- tetragonal TiGeO4 (P-42_1m), O_{i}×, cell size N_atoms = 24: DFT (PBEsol) theoretical widest gap near the Fermi level 1.890 eV, theoretical gap between filled and empty levels 1.890 eV
- cubic Li2AgAl (F-43m), (110) surface plane, d_slab = 4.4 Å: DFT (PBE) density of states within about 0.2 eV of the Fermi level 0.322 states/eV per atom
- trigonal Nb8C7N (P-3m1): DFT (PBE) volume 11.2 Å³/atom
- orthorhombic HfSnO4 (Pmma), N_{O} (next to 1 Hf and 1 Sn), x_N = 6.25%: DFT (LDA) net spin moment of the cell 1 μB, largest spin moment on one atom 0.309 μB
- rhombohedral ordered PbS0.5Se0.5 (R-3m), (11-20) surface plane, d_slab = 4.3 Å: DFT (PBEsol) electron affinity 3.21 eV
- trigonal Pt2Al3 (P-3m1), (10-10) surface plane, d_slab = 3.6 Å: DFT (PBE) work function 4.55 eV
- monoclinic RuRh (C2/m), (001) surface plane, d_slab = 12.3 Å: DFT (PBEsol) density of states within about 0.2 eV of the Fermi level 1.337 states/eV per atom
- chalcopyrite copper gallium sulfide, (110) surface plane, d_slab = 7.5 Å: DFT (PBE) (remark: doubtful: it includes the strain energy of another functional's geometry) surface energy 0.42 J/m2
- trigonal Cd3SSeTe (P3m1), I_{Te}, 1 in every 4 substituted: DFT (LDA) theoretical gap between filled and empty levels 0.000 eV
- orthorhombic CoCuSi2 (Pmn2_1), (010) surface plane, d_slab = 10.4 Å: DFT (PBE) surface energy 1.70 J/m2
- ordered Sn0.75Ge0.25Te0.75S0.25Se, free-standing 2D crystal: PET-OMat-S (machine-learned potential) (remark: doubtful: the cell and its end members may not have kept one structure) energy of mixing from Sn3GeS4Se4 and Sn3GeTe4Se4 as such sheets 1.605 meV/atom
- trigonal ordered In0.5Al0.5P (P3m1), Si_{Al}, 1 in every 9 substituted: PET-OMat-S (machine-learned potential) substitution energy 1.43 eV